compound  symmetry  system  method  computed band gap [eV]
PbCdSTe  R3m  under biaxial strain of -3% in the (0001) plane  AM05  0.00
HfTiSi₄  F222  under biaxial strain of +2.4% in the (001) plane  r²SCAN  0.00